DFT results

We ran PBEsol on HSE06 geometries on Y_Ti in anatase TiO₂ in I4₁/amd (charge +1, spin 1, about D2d symmetry, nucleus: O with 3 Ti at 1.92 to 1.99 Å, 2.68 Å from the atom with the most spin, mean of 8 alike) (remark: a lower, rearranged state exists) and found that its isotropic ¹⁷O hyperfine coupling a is -3.85 MHz, its axial ¹⁷O hyperfine coupling b (A∥ = a + 2b) is -4.99 MHz and its net spin on the atom (in its Voronoi cell) is 0.063 electrons.